Calculated properties

r2SCAN meta-GGA gives Sc2TiRu3 (space group P4/mmm, no. 123) an interband ε2 (0.5 eV) of 35, an interband ε2 (0.75 eV) of 15, an interband ε2 (1 eV) of 5.5, an interband ε2 (1.25 eV) of 3.8, an interband ε2 (1.5 eV) of 7.8 and an interband ε2 (2 eV) of 20.
r2SCAN+rVV10 predicts that Ca(OH)Cl (space group P3m1) has a distance to the next valence band of 0.00 eV.
r2SCAN meta-GGA predicts that Ca2MgNi4As3 (space group P-4m2, no. 115) has an interband ε2 (3 eV) of 6.8 and an interband ε2 (5 eV) of 6.7.
r2SCAN meta-GGA gives WMoFeB2 (space group Imm2, no. 44) a resistivity times mean free path along worst axis of 19.8 ×10⁻¹⁶ Ω m².
r2SCAN meta-GGA predicts that BaPdGa3 (space group Cmcm, no. 63) has a states at the Fermi level per eV per atom of its element (Ba 5d) of 0.36, a states at the Fermi level per eV per atom of its element (Pd 4d) of 0.20, a states at the Fermi level per eV per atom of its element (Ga 4s) of 0.042 and a states at the Fermi level per eV per atom of its element (Ga 4p) of 0.31.
HSE06 hybrid DFT gives Tl2VCl4 (space group I4/mmm, no. 139) a theoretical least direct gap of 3.39 eV and a theoretical band gap with spin-orbit coupling of 3.14 eV.
r2SCAN meta-GGA predicts that Bi2IrO6 (space group Pc, no. 7) has an electrons per atom (filled shells, O 2p) of 4.9 and a band centre from the Fermi level (filled shells, O 2p) of -3.39 eV.
r2SCAN+rVV10 gives cerium monophosphide (CeP) (space group Fm-3m, no. 225) a net magnetic moment of 0.44 μB per atom.